{"compound": "amorphous InGaZnO₄ surface carrying 6.9 × 10¹⁴ OH/cm²", "system": "band of the O-H stretch of OH bonded to Ga (one mode per cell) at the reacting site before the step O-SnMe3* + H2O → O-SnMe2(OH)* + CH4 (earlier: SnMe4 binds at O-H and loses Me as CH4), 1.2 nm² cell", "method": "r²SCAN+rVV10", "remark": "such values missed their lab check in r2SCAN+rVV10; one small patch, and a learned potential made the glass", "harmonic wavenumber [cm-1]": 3814, "anharmonic wavenumber (Morse estimate) [cm-1]": 3628, "harmonic wavenumber with D in place of H [cm-1]": 2777}
{"compound": "La₂O₃(0001) (hexagonal, hydroxylated, 10.0 OH/nm²)", "system": "band of the rock of CH3 bonded to Si (the higher in wavenumber of 2 such; 3 modes per cell) at the reacting site after the step O-H* + SiMe3(NMe2) → O-SiMe3* + HNMe2, 1.2 nm² cell", "method": "PBEsol", "remark": "such values missed their lab check in r2SCAN+rVV10; one of several forms of this termination; the product may have lower forms", "harmonic wavenumber (intensity-weighted mean) [cm-1]": 807}
{"compound": "α-cristobalite SiO₂(101) surface with 4.9 single silanol groups per nm²", "system": "loss peak (mostly the antisymmetric Si-O stretch of O bonded to two Si) in the infrared difference spectrum (after less before, reacting groups only, field normal to the surface, 20 cm-1 line width) of the step O-SiMe3* + AlMe3 → O-AlMe2* + SiMe4 (earlier: SiMe3(NMe2) binds at O-H and loses NMe2 as HNMe2), 1.6 nm² cell", "method": "r²SCAN+rVV10", "remark": "such values missed their lab check in r2SCAN+rVV10; the product may have lower forms", "harmonic wavenumber [cm-1]": 1083}
{"compound": "bare GaN(10-10)", "system": "band of the antisymmetric N-C stretch of CH3 bonded to N (one mode per cell) at the reacting site after the step SiMe3(NMe2) → SiMe3* + NMe2*, 1.0 nm² cell", "method": "PBEsol", "remark": "the product may have lower forms", "harmonic wavenumber [cm-1]": 1187}
{"compound": "2×1-reconstructed (100) face of silicon with one hydrogen atom chemisorbed on every dimer atom", "system": "band of the skeletal bend at N bonded to two C and Hf (mixed with the skeletal bend at Hf bonded to three N and Si; the 2nd highest in wavenumber of 3 such; one mode per cell) at the reacting site after the step Si-H* + Hf(NEt2)4 → Si-Hf(NEt2)3* + HNEt2, 1.2 nm² cell", "method": "rev-vdW-DF2", "remark": "the product may have lower forms", "harmonic wavenumber [cm-1]": 468}
{"compound": "cubic zinc(II) sulfide", "system": "sulfur antisite on the zinc site, charge +2, Cs symmetry, local vibrational mode: the 3rd highest of 3 found about its light atoms, mostly of atoms other than the defect's S, in a phonon gap", "method": "PBEsol at r²SCAN's lattice", "remark": "its lab check passed, but had no case like this; the structure may be metastable in r2SCAN; the ground state's spin is unsure; the defect has a further local mode, which wasn't calculated", "harmonic wavenumber (64-site cell, one k-point) [cm-1]": 235}
{"compound": "clean Ru(0001)", "system": "band of the rock of CH2 bonded to C and Zn (one mode per cell) at the reacting site after the step ZnEt2 → ZnEt* + Et*, 1.0 nm² cell", "method": "PBEsol", "remark": "such values missed their lab check in r2SCAN+rVV10; the product may have lower forms", "harmonic wavenumber [cm-1]": 580}
{"compound": "C-type yttrium(III) oxide", "system": "missing yttrium atom complexed with nitrogen incorporated on the oxygen sublattice, charge +2, C1 symmetry, local vibrational mode: the 3rd highest of 3", "method": "PBEsol at r²SCAN's lattice", "remark": "its lab check passed, but had no case like this", "harmonic wavenumber [cm-1]": 781}
{"compound": "zinc-blende indium(III) phosphide", "space_group": "F4̄3m", "system": "silicon incorporated on the indium sublattice complexed with oxygen incorporated on the phosphorus sublattice, charge +2, Cs symmetry, local vibrational mode: the highest of 7 found about its light atoms, mainly a stretch of Si-O", "method": "HSE06 at r²SCAN's lattice", "remark": "the defect has a further local mode, which wasn't calculated", "harmonic wavenumber (64-site cell, one k-point) [cm-1]": 887}
{"compound": "clean Ir(111)", "system": "band of the Mo-O stretch of O bonded to Ir and Mo (one mode per cell) at the reacting site after the step MoOCl4 → MoOCl3* + Cl*, 1.0 nm² cell", "method": "PBEsol", "remark": "such values missed their lab check in r2SCAN+rVV10; the product may have lower forms", "harmonic wavenumber [cm-1]": 762}
{"compound": "C", "space_group": "Fd-3m", "system": "Ge on C's site next to interstitial C, charge -1, Cs symmetry, local vibrational mode: the 2nd highest of 5 found about its light atoms", "method": "r2SCAN", "remark": "the defect has a further local mode, which wasn't calculated", "harmonic wavenumber [cm-1]": 1631, "harmonic wavenumber (¹³C in place of ¹²C at the defect's C) [cm-1]": 1597}
{"compound": "4H-SiC", "space_group": "P63mc", "system": "interstitial C next to interstitial O, 4H polytype, charge -1, Cs symmetry, local vibrational mode: the 2nd highest of 5 found about its light atoms", "method": "HSE06 at r²SCAN's lattice", "harmonic wavenumber [cm-1]": 1070}
{"compound": "HfO2", "space_group": "Pca21", "system": "N on O's site next to Si on Hf's site, charge +1, at a 3-fold site of O, C1 symmetry, local vibrational mode: the 3rd highest of 3", "method": "HSE06 at r²SCAN's lattice", "remark": "its lab check passed, but had no case like this; may lie within the host's longitudinal optical band", "harmonic wavenumber [cm-1]": 839}
{"compound": "clean (0001) face of α-phase Al₂O₃", "system": "band of the antisymmetric Al-O stretch of O bonded to three Al and Hf (mixed with the symmetric Hf-O stretch of O bonded to three Al and Hf; Al-O stretch of O bonded to three Al and Hf; the higher in wavenumber of 2 such; one mode per cell) at the reacting site before the step HfCl3* → HfCl2* + Cl* (earlier: HfCl4 dissociates at its bond to Cl), 1.4 nm² cell", "method": "PBEsol", "remark": "such values missed their lab check in r2SCAN+rVV10; other bonds also changed, which the equation doesn't show", "harmonic wavenumber [cm-1]": 779}
{"compound": "CuAu-type InGaAs₂", "system": "hydrogen interstitial complexed with the hydrogen interstitial, In and Ga in alternate (001) planes (the real alloy is mostly random), charge 0, Cs symmetry, local vibrational mode: the 3rd highest of 4, mainly a rattling of the whole H2 molecule", "method": "r2SCAN", "harmonic wavenumber [cm-1]": 615, "harmonic wavenumber (64-site cell, one k-point) [cm-1]": 645, "harmonic wavenumber (D in place of H at both of the defect's H) [cm-1]": 438}
{"compound": "β-Si₃N₄(0001) with 6.0 NH₂/nm² and 6.0 NH/nm²", "system": "band of the Si-N stretch of NH2 bonded to Si (mixed with the motion of the slab's own bonds; 4 modes per cell) at the reacting site after the step Mo(CO)6 → Mo(CO)5* + CO, 1.5 nm² cell", "method": "rev-vdW-DF2", "remark": "such values missed their lab check in r2SCAN+rVV10; the product may have lower forms", "harmonic wavenumber (intensity-weighted mean) [cm-1]": 816}
{"compound": "zinc-blende gallium(III) phosphide", "system": "oxygen incorporated on the phosphorus sublattice complexed with nitrogen incorporated on the phosphorus sublattice, charge 0, Cs symmetry, local vibrational mode: the highest of 5", "method": "HSE06 at r²SCAN's lattice", "harmonic wavenumber (64-site cell, one k-point) [cm-1]": 514}
{"compound": "clean Mo(110)", "system": "band of the symmetric C-H stretch of CH3 bonded to Si (one mode per cell) at the reacting site after the step SiMe3(NMe2) → SiMe3* + NMe2*, 1.1 nm² cell", "method": "PBEsol", "remark": "such values missed their lab check in r2SCAN+rVV10; the product may have lower forms", "harmonic wavenumber [cm-1]": 2924}
{"compound": "zircon-type ZrSiO₄", "system": "hydrogen interstitial complexed with a missing silicon atom, charge -3, C1 but nearly Cs symmetry, local vibrational mode: the only one, mainly a stretch of O-H", "method": "HSE06 at r²SCAN's lattice", "harmonic wavenumber [cm-1]": 3553}
{"compound": "zinc-blende ZnSe", "system": "indium incorporated on the zinc sublattice complexed with aluminum incorporated on the zinc sublattice, charge 0, Cs symmetry, local vibrational mode: the highest of 3, mainly a stretch of Se-Al", "method": "HSE06 at r²SCAN's lattice", "harmonic wavenumber (64-site cell, one k-point) [cm-1]": 359}
{"compound": "bare monoclinic ZrO2(-111)", "system": "band of the antisymmetric deformation of CH3 bonded to N (mixed with the umbrella of CH3 bonded to N; the lower in wavenumber of 2 such; one mode per cell) at the reacting site after the step SiMe3(NMe2) → SiMe3* + NMe2*, 1.3 nm² cell", "method": "rev-vdW-DF2", "remark": "such values missed their lab check in r2SCAN+rVV10; the product may have lower forms", "harmonic wavenumber [cm-1]": 1428}
{"compound": "wurtzite zinc(II) oxide", "system": "missing oxygen atom complexed with nitrogen incorporated on the oxygen sublattice, charge +1, Cs symmetry, local vibrational mode: the 2nd highest of 3 found about its light atoms", "method": "RPBE at r²SCAN's lattice", "remark": "its lab check passed, but had no case like this; may lie within the host's longitudinal optical band", "harmonic wavenumber [cm-1]": 600}
{"compound": "2H-tungsten disulphide", "space_group": "P6₃/mmc", "system": "nitrogen incorporated on the sulfur sublattice, 2H polytype, at the measured lattice, charge -1, C3v symmetry, local vibrational mode: the 2nd highest of 3, 2-fold degenerate", "method": "HSE06", "harmonic wavenumber [cm-1]": 592}